Formula, Case, Theory, Remark, Harm. freq. [cm⁻¹]
α-cristobalite SiO2(101) with 4.9 single silanols per nm², "loss peak (mostly the O-H stretch of OH bonded to Si) in the infrared difference spectrum (after less before, reacting groups only, field normal to the surface, 20 cm-1 line width) of the step O-SiMe3* + SiCl4 → O-SiCl3* + SiMe3Cl (earlier: SiMe3(NMe2) binds at O-H and loses NMe2 as HNMe2), 1.6 nm² cell", r2SCAN+rVV10, such values missed their lab check in r2SCAN+rVV10; the product may have lower forms, 3783